Computed values

Compound	Space group	System	Functional	Remark	Result
Rb5NaO2Te	P4/mmm	neutral Na-site vacancy (V_Na), supercell of 36 atoms	DFT-PBEsol	-	total spin magnetic moment of the cell 1 Bohr magnetons; highest spin magnetic moment among all atomic sites 0.331 Bohr magnetons
PdAu3In3Sn3	P3m1	neutral Au-on-In antisite (Au_In) (next to 4 Au, 3 In and 3 Sn), 30-atom supercell, referenced to the pure elements	r2SCAN+SOC	doubtful: it includes the strain energy of another functional's geometry	formation enthalpy 0.42 eV
NbPtCu	P-6m2	(11-20)-oriented surface, t_film = 8.6 Å	DFT (r2SCAN)	-	mean distance to the closest neighbouring atom 2.580 angstrom; height difference between the highest and lowest nuclei in the film 6.881 angstrom; minimum distance between any two atoms 2.478 angstrom
In2VO5	Cmcm	(0 0 1)-oriented surface, t_film = 10.3 Å	DFT-PBEsol	-	total magnetic moment per atom 0.12 μB per atom
Sr2SI2	C2/m	-	r2SCAN+D3(BJ)	-	theoretical band gap 3.39 eV
AlGaSSe2	Cc	-	PET-MAD-S 1.6 (machine-learned potential)	-	bulk modulus B0 33 GPa
Rh2PtNiAl4	R-3m	neutral Ni-on-Pt antisite, 32-atom cell	DFT (r2SCAN)	-	average outward breathing displacement of the defect's nearest neighbours -0.031 angstrom; maximum atomic displacement in the host lattice 0.066 angstrom
zircon-type yttrium orthovanadate	-	W at the Y position (W_Y), 1/6 substitution	vdW-DF-cx	doubtful: it includes the strain energy of another functional's geometry	substitution energy 8.34 eV
Sr2TeH2	I4/mmm	-	optB88-vdW	-	theoretical band gap 1.69 eV
MgHfCuZn	F-43m	-	MACE-MPA-0 (machine-learned potential)	-	V/N 16.6 Å3/atom
K2CuVSe4	Fddd	(1 0 0)-oriented surface, t_film = 6.9 Å	PET-OMat-S (machine-learned potential)	-	E_surf 0.71 J/m2
BaHo2PdO5	P4/mbm	-	MS-B86bl	-	total magnetic moment per atom 0.89 μB per atom
InGa5P6	Pmm2	neutral P-site vacancy (V_P) (site 1 of 4), supercell of 24 atoms	DFT-PBEsol	doubtful	total spin magnetic moment of the cell 0.196 Bohr magnetons; highest spin magnetic moment among all atomic sites 0.015 Bohr magnetons
bismuth tungstate	Aea2	Mo at the W position (Mo_W), 1/4 substitution	hybrid DFT (HSE06)	doubtful: two programs disagree under PBEsol	substitution energy 0.94 eV
Ca2Cu2CoO2S2	I4/mmm	-	DFT (r2SCAN)	-	density of states within about 0.4 eV of the Fermi energy 0.228 states/eV per atom; degree of spin polarisation around EF -59.78 %
Ni4ZnAl3	P4/mmm	(1 1 0)-oriented surface, t_film = 6.1 Å	DFT (r2SCAN)	-	mean distance to the closest neighbouring atom 2.420 angstrom; height difference between the highest and lowest nuclei in the film 4.226 angstrom; minimum distance between any two atoms 2.348 angstrom
Hf5MoSi4	P4/m	-	SCAN	-	density of states within about 0.4 eV of the Fermi energy 0.440 states/eV per atom
FeCuTi4Si4	Cm	-	SG4	-	density of states within about 0.4 eV of the Fermi energy 0.682 states/eV per atom
Zr8NO2	P-3m1	(10-10)-oriented surface, t_film = 17.5 Å	hybrid DFT (HSE06)	-	E_vac − EF 3.15 eV
YAgOSe	R-3m	(11-20)-oriented surface, t_film = 9.9 Å	DFT (LDA)	-	ionization potential 5.17 eV
LaPt4Zn2Al	R-3m	(10-10)-oriented surface, t_film = 6.2 Å	DFT-PBEsol	-	density of states within about 0.2 eV of the Fermi energy 0.408 states/eV per atom
Pd4Ag3	I4/mmm	(001) surface, 14.0 Å film	rev-vdW-DF2	doubtful: it includes the strain energy of another functional's geometry	E_surf 1.14 J/m2
TiMoPd6	Pmm2	neutral Pd-site vacancy (V_Pd) (site 4 of 4), supercell of 32 atoms	DFT (r2SCAN)	-	density of states within about 0.4 eV of the Fermi energy 0.667 states/eV per atom
paraelectric barium aluminate	-	Pb at the Al position (Pb_Al), 8.33% Pb doping	DD-r2SCANH	-	theoretical E_LUMO − E_HOMO 3.410 eV; total spin magnetic moment of the cell 1 Bohr magnetons; highest spin magnetic moment among all atomic sites 0.204 Bohr magnetons
Nb3W2Mo2	R-3m	(10-11)-oriented surface, t_film = 7.7 Å	DFT (r2SCAN)	-	theoretical band gap 0.00 eV
NaLi2AgI4	I-42m	-	DFT-PBEsol	without LO-TO splitting	highest-frequency Γ mode without LO–TO splitting 291 cm⁻¹
Sc2TiZnN	P4/mmm	neutral Sc-site vacancy (V_Sc), supercell of 30 atoms	DFT (r2SCAN)	-	average outward breathing displacement of the defect's nearest neighbours 0.022 angstrom; maximum atomic displacement in the host lattice 0.173 angstrom
Sc8Se7N	Fmmm	closely spaced dopants	DFT (r2SCAN)	-	closest separation of the N atom pair 3.624 angstrom
Ta3V2CN4	P-6m2	Zr substituting for Ta (site 1 of 2), 1 in 12	DFT (r2SCAN)	-	substitution energy 0.35 eV
Ba2Fe2OS2F2	I4/mmm	-	DFT-PBEsol	-	density of states within about 0.4 eV of the Fermi energy 0.454 states/eV per atom; degree of spin polarisation around EF -31.73 %; highest spin magnetic moment among all atomic sites 3.144 Bohr magnetons
Sn5Se4	P2_1/c	neutral Sn-site vacancy (V_Sn) (next to 3 Se and 3 Sn), supercell size: 36 atoms, chemical potential limit: Sn-rich	DFT-PBEsol	-	formation enthalpy 0.98 eV
Ti4Nb3Pt2	P-3m1	-	hybrid DFT (HSE06)	doubtful: it includes the strain energy of another functional's geometry	formation enthalpy -0.55 eV atom⁻¹